strontium magnesium molybdenum oxide (Sr<sub>2</sub>MgMoO<sub>6</sub>) (I4/m, no. 87)
functional: DFT-PBEsol
formation energy: -2.7 eV per atom